With r2SCAN+rVV10 with HSE06 band edges, we obtain for a CoSi2(110) [Fm-3m] contact to NiSi3P4(102) [I-42m] (remark: this method failed a lab check: a barrier's change between two metals on one substrate) an electron barrier of 0.44 eV and a hole barrier of 0.47 eV.
With r2SCAN with HSE06 band edges, we obtain for Si(111) with a LuSi overlayer, with segregated Er (remark: this method failed its lab check; 4f levels left out) an electron barrier of 0.41 eV and a hole barrier of 0.71 eV.
Calculations on 6H-SiC(000-1) with a HfRu overlayer with r2SCAN with HSE06 band edges (remark: this method failed its lab check) yield an electron barrier of 1.23 eV and a hole barrier of 1.67 eV.
With r2SCAN with HSE06 band edges, we obtain for MoIr3 on Si(111) (remark: this method failed its lab check) an electron barrier of 0.71 eV and a hole barrier of 0.41 eV.
Calculations on a PdAs2(110) [Pa-3] contact to ScAlN2(010) [Pmc21] [wurtzite (10-10)] with r2SCAN+rVV10 with HSE06 band edges (remark: this method failed a lab check: a barrier's change between two metals on one substrate) yield an electron barrier of 1.84 eV and a hole barrier of 2.37 eV.
With r2SCAN+rVV10 with HSE06 band edges, we obtain for P4/mmm NbRu(110) on I41/amd TiO2(101) (remark: this method failed a lab check: a barrier's change between two metals on one substrate) an electron barrier of 0.21 eV and a hole barrier of 3.39 eV.
Calculations on a CrB4(001) [Pnnm] contact to NdBO3(011) [Pnma] with r2SCAN+rVV10 with HSE06 band edges (remark: this method failed a lab check: a barrier's change between two metals on one substrate; 4f levels left out) yield an electron barrier of 3.67 eV and a hole barrier of 2.75 eV.
Calculations on an a-Ti0.8Be0.2O1.1N0.47/GaN stack with r2SCAN with hybrid band edges (remark: a learned potential made the glass; this method failed a lab check: barrier for electrons) yield an electron barrier of 0.164 eV.
With r2SCAN+rVV10 with HSE06 band edges, we obtain for a Zr3Si(100) [P42/n] contact to Sb2S3(100) [Pnma] (remark: this method failed a lab check: a barrier's change between two metals on one substrate) an electron barrier of 0.69 eV and a hole barrier of 1.10 eV.
With r2SCAN+rVV10 with HSE06 band edges, we obtain for a SrNb4O6(001) [P4/mmm] contact to CdTe(100) [F-43m] (remark: this method failed a lab check: a barrier's change between two metals on one substrate) an electron barrier of 0.36 eV and a hole barrier of 0.93 eV.
With r2SCAN+rVV10 with HSE06 band edges, we obtain for a Ti2AlN(10-10) [P63/mmc] contact to CdSe(110) [F-43m] (remark: this method failed a lab check: a barrier's change between two metals on one substrate) an electron barrier of -0.40 eV and a hole barrier of 1.79 eV.
Calculations on Mo2N on AlSb(001) with r2SCAN with HSE06 band edges (remark: this method failed its lab check) yield an electron barrier of 0.90 eV and a hole barrier of 0.67 eV.
With r2SCAN+rVV10 with HSE06 band edges, we obtain for 1L-MoSSe (S side down) in contact with Y(0001) (remark: this method failed a lab check: a barrier's change between two contacts, against spectra) an electron barrier of 0.522 eV and a hole barrier of 1.425 eV.
With r2SCAN with hybrid band edges, we obtain for an a-Y0.9La0.1O1.5/GaN stack (remark: a learned potential made the glass; this method failed a lab check: barrier for electrons) an electron barrier of 1.409 eV.
Calculations on Pb(111) on Nb2O5(111) (B-type pentoxide structure) with r2SCAN+rVV10 with HSE06 band edges yield an electron barrier of 0.51 eV.
With r2SCAN+rVV10 with HSE06 band edges, we obtain for a TaC(100) [Fm-3m] contact to RbDyS2(11-20) [R-3m] (remark: this method failed a lab check: a barrier's change between two metals on one substrate; 4f levels left out) an electron barrier of 0.79 eV and a hole barrier of 2.35 eV.